Calculated properties

Sr2AuP [P21/m], at 300 K | r²SCAN+rVV10 | intragrain lattice thermal conductivity along a for a grain size of 100 nm 1.3 W m⁻¹ K⁻¹ | κL along b in a single 100 nm grain 1.4 W m⁻¹ K⁻¹ | intragrain lattice thermal conductivity along c for a grain size of 100 nm 1.4 W m⁻¹ K⁻¹
Er2SiO4S [Cmce, #64] | DFT (r2SCAN) | vibrational contribution to the free energy at 50 K 71 meV per atom | vibrational contribution to the free energy at 100 K 69 meV per atom | vibrational contribution to the free energy at 200 K 58 meV per atom | vibrational contribution to the free energy at 298 K 41 meV per atom | vibrational contribution to the free energy at 600 K -49 meV per atom | vibrational contribution to the free energy at 1000 K -223 meV per atom
Sr5Si2N6 [C2/c, #15] | DFT (r2SCAN) | mean vibrational wavenumber of the Sr sublattice 135 cm⁻¹ | mean vibrational wavenumber of the Si sublattice 493 cm⁻¹ | mean vibrational wavenumber of the N sublattice 473 cm⁻¹
Rb2K2BeAs2 [R-3m] | r²SCAN+rVV10 | vibrational contribution to the free energy at 50 K 25 meV per atom | vibrational contribution to the free energy at 100 K 17 meV per atom | vibrational contribution to the free energy at 200 K -12 meV per atom | vibrational contribution to the free energy at 298 K -52 meV per atom | vibrational contribution to the free energy at 600 K -219 meV per atom | vibrational contribution to the free energy at 1000 K -499 meV per atom
MgBe2S3 [Cc, #9], negative charge carriers (e⁻) | HSE06+SOC | 900 K Seebeck coefficient when doped to 1e+18 carriers per cubic centimeter -552 uV/K | 900 K Seebeck coefficient when doped to 1e+19 carriers per cubic centimeter -357 uV/K | 900 K Seebeck coefficient when doped to 1e+20 carriers per cubic centimeter -190 uV/K
CoB2O4 [C2/c, #15], evaluated at temperature T = 600 K | r²SCAN+U | median heat-carrier speed in the most thermally conductive direction 3.4 km s⁻¹ | median lifetime of phonons carrying heat along the best-conducting direction 1.3 ps
C18H20MnN4O8 [P-1, #2] | r²SCAN+rVV10 (remark: without LO-TO splitting) | highest phonon wavenumber at q = 0 (without LO–TO splitting) 3406 cm⁻¹
Ca4Se3S [P2/c], at 300 K | r²SCAN+rVV10 | lattice heat conductivity 9.1 W m⁻¹ K⁻¹ | κL (isotopically pure) 9.5 W m⁻¹ K⁻¹ | lattice thermal conductivity including grain-boundary scattering (100 nm grains) 5.2 W m⁻¹ K⁻¹ | lattice component of thermal diffusivity 5.8 mm²/s | isochoric heat capacity per unit volume 1.56 MJ/(m³ K) | heat-capacity-weighted anharmonic phonon linewidth as a percentage of frequency 0.83
BaCu(TeO3)2 [C2/c], at 600 K | DFT (r2SCAN) | median heat-carrier speed in the most thermally conductive direction 1.5 km s⁻¹ | median lifetime of phonons carrying heat along the best-conducting direction 1.7 ps
chalcopyrite CuAlS2 [I-42d, #122], Al 2p3/2 level | hybrid DFT (HSE06) | core-level-to-VBM binding energy difference 73.40 eV
Cs2CoSiO4 [Cmc2_1, #36] | r²SCAN+U | formation energy per atom -2.3 eV/atom
B20 RhGe [P2_13, #198], holes in the valence band | HSE06+SOC | maximum power factor divided by relaxation time at 300 K 12 ×10¹⁰ W/(m K² s) | maximum power factor divided by relaxation time at 600 K 30 ×10¹⁰ W/(m K² s) | maximum power factor divided by relaxation time at 900 K 35 ×10¹⁰ W/(m K² s)
MgGa2GeO6 [C2/c] | DFT (r2SCAN) (remark: without LO-TO splitting) | highest phonon wavenumber at q = 0 (without LO–TO splitting) 823 cm⁻¹
Sc2Se3 [Fddd, #70] | DFT (r2SCAN) | a-axis CTE at 300 K 11.8 10⁻⁶/K | linear thermal expansion coefficient αb at 300 K 13.0 10⁻⁶/K | αc(300 K) 11.4 10⁻⁶/K
Co2B [I4/mcm] | DFT (r2SCAN) | mean coefficient of linear thermal expansion at 100 K 4.1 10⁻⁶/K | mean coefficient of linear thermal expansion at 200 K 7.9 10⁻⁶/K | mean coefficient of linear thermal expansion at 300 K 9.5 10⁻⁶/K | mean coefficient of linear thermal expansion at 400 K 10.2 10⁻⁶/K | mean coefficient of linear thermal expansion at 500 K 10.6 10⁻⁶/K | mean coefficient of linear thermal expansion at 700 K 10.9 10⁻⁶/K
In2GeS4 [C2/m] | r²SCAN+SOC (remark: The undoped crystal's own electrons and holes change the coefficient by 10 μV/K or more up to 10¹⁹ per cm³ at 900 K, and the second set's often at heavier doping and lower temperature too. Those values hang on the gap, and on giving electrons and holes the same relaxation time. r2SCAN usually makes a gap too narrow. HSE06 gives these bands a gap of 1.15 eV) | intrinsic conductivity normalised by the scattering time τ along the axis of highest σ at 600 K 0.0084 ×10¹⁸ per Ω m s | intrinsic conductivity normalised by the scattering time τ along the axis of highest σ at 900 K 0.18 ×10¹⁸ per Ω m s | second-largest principal value of intrinsic σ/τ at 600 K 0.0065 ×10¹⁸ per Ω m s | second-largest principal value of intrinsic σ/τ at 900 K 0.15 ×10¹⁸ per Ω m s | smallest principal value of intrinsic σ/τ at 600 K 0.0029 ×10¹⁸ per Ω m s | smallest principal value of intrinsic σ/τ at 900 K 0.070 ×10¹⁸ per Ω m s